First-principles data

GGA-PBEsol gives Zn2AuYGe (space group I4mm) (remark: without LO-TO splitting) a maximum zone-center phonon frequency (no LO-TO splitting) of 231 cm^-1.
MACE-MPA-0 (machine-learned potential) predicts that AuV (space group P4/nmm) (pressure: 16 GPa) (remark: doubtful: it relaxed to a cell whose proportions differ from the given one's by over 8%; without LO-TO splitting) has a maximum zone-center phonon frequency (no LO-TO splitting) of 217 cm^-1.
GGA-PBEsol predicts that Sb2O2Se (space group I4/mmm) (remark: without LO-TO splitting) has a maximum zone-center phonon frequency (no LO-TO splitting) of 423 cm^-1.
GGA-PBEsol gives Al2Pt4HfY (space group P-6m2) (remark: without LO-TO splitting) a maximum zone-center phonon frequency (no LO-TO splitting) of 325 cm^-1.
r²SCAN gives FeNaS3 (space group R-3) (+2% biaxial strain parallel to (0001)) (remark: without LO-TO splitting) a maximum zone-center phonon frequency (no LO-TO splitting) of 399 cm^-1.
PET-OMat-S (machine-learned potential) predicts that AlMo5 (space group Cmmm) (remark: without LO-TO splitting) has a maximum zone-center phonon frequency (no LO-TO splitting) of 341 cm^-1.
rVV10 gives SeF4 (space group P2_1) (pressure: 1 GPa) (remark: without LO-TO splitting) a maximum zone-center phonon frequency (no LO-TO splitting) of 661 cm^-1.
PET-MAD-S 1.6 (machine-learned potential) predicts that CdCu2SiSeTe3 (space group Cm) (remark: without LO-TO splitting) has a maximum zone-center phonon frequency (no LO-TO splitting) of 360 cm^-1.
HSE gives CoIrV (space group P6_3/mmc) (remark: without LO-TO splitting) a maximum zone-center phonon frequency (no LO-TO splitting) of 292 cm^-1.
GGA-PBEsol predicts that Tl2PdHgI6 (space group C2/m) (remark: without LO-TO splitting) has a maximum zone-center phonon frequency (no LO-TO splitting) of 212 cm^-1.
HSE gives Cu2AuMg (space group I4/mmm) (remark: without LO-TO splitting) a maximum zone-center phonon frequency (no LO-TO splitting) of 264 cm^-1.
MACE-MPA-0 (machine-learned potential) predicts that AlFe2B2 MAB phase (remark: without LO-TO splitting) has a maximum zone-center phonon frequency (no LO-TO splitting) of 880 cm^-1.
PET-MAD-S 1.6 (machine-learned potential) gives Al4P3N (space group R3m) (remark: without LO-TO splitting) a maximum zone-center phonon frequency (no LO-TO splitting) of 704 cm^-1.
GGA-PBEsol predicts that Ir3Si2 (space group P-3m1) (remark: without LO-TO splitting) has a maximum zone-center phonon frequency (no LO-TO splitting) of 388 cm^-1.
r²SCAN gives ordered Mg0.25Cd0.75S (space group R3m) (under biaxial strain of -4.5% in the (10-10) plane, other dimensions fixed) (remark: without LO-TO splitting) a maximum zone-center phonon frequency (no LO-TO splitting) of 410 cm^-1.
r²SCAN gives VHfSi2O7 (space group C2) (pressure: 4.5 GPa) (remark: without LO-TO splitting) a maximum zone-center phonon frequency (no LO-TO splitting) of 1215 cm^-1.
PET-MAD-S 1.6 (machine-learned potential) gives ordered Sn2.5Ge0.5Si2C (space group Cm) (under biaxial strain of +2% in the (001) plane, other dimensions fixed) (remark: without LO-TO splitting) a maximum zone-center phonon frequency (no LO-TO splitting) of 762 cm^-1.
r²SCAN gives ordered Ba0.5Sr0.5ScTe3 (space group Cm) (remark: without LO-TO splitting) a maximum zone-center phonon frequency (no LO-TO splitting) of 216 cm^-1.
PET-MAD-S 1.6+D3(BJ) (machine-learned potential) gives Cu2LiPSe4 (space group I-42m) (remark: without LO-TO splitting) a maximum zone-center phonon frequency (no LO-TO splitting) of 384 cm^-1.
r²SCAN predicts that Si4GeSn3 (space group R3m) (-2% biaxial strain in the (0001) plane) (remark: without LO-TO splitting) has a maximum zone-center phonon frequency (no LO-TO splitting) of 450 cm^-1.
MEAM (force field) predicts that PdV (space group Pmma) (remark: without LO-TO splitting) has a maximum zone-center phonon frequency (no LO-TO splitting) of 254 cm^-1.
SevenNet-0 (machine-learned potential) predicts that ordered Sn0.25Si0.375Ge0.375 (space group Pm) ([001] axis strained uniaxially by -1%) (remark: without LO-TO splitting) has a maximum zone-center phonon frequency (no LO-TO splitting) of 342 cm^-1.
GGA-PBEsol gives TaScO4 (space group C2/c) (remark: without LO-TO splitting) a maximum zone-center phonon frequency (no LO-TO splitting) of 804 cm^-1.
r²SCAN predicts that CdThF6 (space group Fm-3m) (remark: without LO-TO splitting) has a maximum zone-center phonon frequency (no LO-TO splitting) of 590 cm^-1.